First-principles data

crystal, space group, method, remark, electron band mass [m_e]
B4P2AsSb, P3m1, r²SCAN, -, 0.34
ZnTiO3, Cmc21, SOGGA, doubtful, 2.02
Rb5NaC2O6F2, Pm, HSE06, -, 0.60
CuSc3As2Te2, P-4m2, PBEsol, -, 1.67
Mg4InGaNb2N8, Pm, PBEsol, -, 1.46
Ba3B2Hf3O12, P-62m, PBEsol, -, 0.65
BaPb3O4, I4mm, PBEsol, doubtful: it relaxed to a cell whose proportions differ from the given one's by over 8%, 0.58
NaMgVO4, Cmcm, r²SCAN, doubtful, 5.73
Na2InAlS4, I-4, TASK, -, 0.66
Sn2GeSiO8, Imm2, HSE06, -, 0.27
Na2CdSnCl6, R3, HSE06, -, 0.72
CsPdCl3, C2/m, LDA, -, 2.33
Pb2MgSn3Se6, C2/m, r²SCAN, doubtful, 0.17
TiSiN2O, Cc, MVS, doubtful, 6.17
RbAuO2, C2/m, PBEsol+D3(BJ), -, 0.89
BeZn4S4Se, R3m, r²SCAN, -, 0.21